Calculated properties

compound  space group  theory  colour CIELAB (L*)  colour CIELAB (a*)  colour CIELAB (b*)  colour CIELAB (C*)
Sr4GaSb4 (strontium gallium antimonide)  P42/nmc, No. 137  r2SCAN+rVV10  63  -3  -2  4
intermetallic Nd3Ga  Pm-3m, No. 221  DFT (r2SCAN)  85  -5  7  9
hP12-tungsten diboride  -  DFT (r2SCAN)  75  3  6  6
Ca2AgAl4Si3  P-4m2  DFT (r2SCAN)  78  2  -4  5
ordered La2BiSe0.5S0.5  Imma, No. 74  r2SCAN+rVV10  63  -3  -6  7
La8Sb3AsTe4  R-3m, No. 166  r2SCAN+rVV10  61  -2  -3  3
LaCuGa2Si (lanthanum copper gallium silicide)  Imm2, No. 44  DFT (r2SCAN)  80  -1  -1  1
Sr2NiZn6  P-3m1  DFT (r2SCAN)  86  2  1  2
Mg2CuAu5  Pbam  DFT (r2SCAN)  84  6  4  7
Cu3SnS4 (copper tin sulfide)  P-43m, No. 215  DFT (r2SCAN)  51  0.00  -2  2
intermetallic MgAg7Ga2Sn2  Cmmm, No. 65  DFT (r2SCAN)  88  0.00  0.00  0.00
intermetallic Ba2Pt5Ag5  Pmmm, No. 47  DFT (r2SCAN)  79  0.00  2  2
Ag4Zn5Ga  P4/mmm  DFT (r2SCAN)  93  0.00  2  2
NaInGe (sodium indium germanide)  F-43m, No. 216  DFT (r2SCAN)  71  5  -12  13
intermetallic LaCo2Al5  Immm, No. 71  DFT (r2SCAN)  74  -1  -1  2
LaCu2SnSb (lanthanum copper tin antimonide)  P4/nmm, No. 129  DFT (r2SCAN)  78  -1  1  2
intermetallic Mg2PdSn  P4/mmm, No. 123  DFT (r2SCAN)  93  -3  15  15
ordered YNi2As1.5P0.5  P-4m2, No. 115  DFT (r2SCAN)  76  -2  1  2
La2NSe  R-3m, No. 166  DFT (r2SCAN)  42  -2  -21  21
intermetallic Ni5Cu  P4/mmm, No. 123  DFT (r2SCAN)  86  0.00  1  1
Ti2FeRh  P4/mmm  DFT (r2SCAN)  77  3  5  6
LiRhGa2  Fm-3m  DFT (r2SCAN)  69  6  -3  7
Sr3Ga4Si2  C2/m  DFT (r2SCAN)  72  -4  1  4
Ru6Ga5Sb (ruthenium gallium antimonide)  Immm, No. 71  DFT (r2SCAN)  70  -7  -5  9